Calculated properties

Q: What does r²SCAN give for Fe₁₀Co₁₂AlIn [C2/m]?
A: The mean interatomic distance between indium and its 14 nearest neighbouring atoms is 2.699 Å and the mean interatomic distance between aluminum and its 14 nearest neighbouring atoms is 2.646 Å.

Q: What does r²SCAN give for Ni₄Cu₄AlIn₅ [Amm2]?
A: The mean interatomic distance between indium and its 14 nearest neighbouring atoms is 2.863 Å.

Q: What does GGA-PBEsol give for Y₈Au₄MgInGa₂ [P2/m]?
A: The mean interatomic distance between indium and its 14 nearest neighbouring atoms is 3.328 Å and the mean interatomic distance between magnesium and its 14 nearest neighbouring atoms is 3.261 Å.